First-principles data

Within optB88-vdW//rev-vdW-DF2, the gas-to-solid reaction forming one NiSi2(s) from Ni(PF3)4(g) and 2/3 Si3H8(g), with 4 PF3(g) and 8/3 H2(g) as by-products (remark: this method missed its lab check, putting depositions too far uphill) is found to have an electronic reaction energy of 0.65 eV, a reaction free energy with each gas at 1 bar (200 °C) of -2.83 eV, a reaction free energy with each gas at 1 bar (300 °C) of -3.48 eV and a reaction free energy with each gas at 1 bar (400 °C) of -4.12 eV. the reaction Rh(hfac)(CO)2(g) + 5/2 chd(g) → Rh(s) + 5/2 C6H6(g) + 2 CF3CHO(g) + 2 CO(g) + CH4(g) (chd: 1,3-cyclohexadiene, hfac: hexafluoroacetylacetonate) was studied in RPBE//rev-vdW-DF2 (remark: this method missed its lab check, putting depositions too far uphill), where its electronic reaction energy equals -0.12 eV, its reaction free energy with each gas at 1 bar (200 °C) equals -3.35 eV, its reaction free energy with each gas at 1 bar (300 °C) equals -3.95 eV and its reaction free energy with each gas at 1 bar (400 °C) equals -4.55 eV.